Simulation summary

## Hf2Nb3Cu2 (I4/mmm), spin-orbit: if heavy
derived from Eliashberg theory (on r2SCAN's linear response, with PBEsol's spin-orbit correction) results
thermodynamic critical field at 0 K: 101 mT